Computed values

[hybrid DFT (HSE06)] gallium arsenide, As_{i}, net spin 1 μB at charge 0 and 0 μB at charge -1, in a metastable form at charge 0 (remark: such barriers missed their lab check, and real ones can be far lower): Marcus-theory energy barrier to hole capture, initial charge -1 = 0.32 eV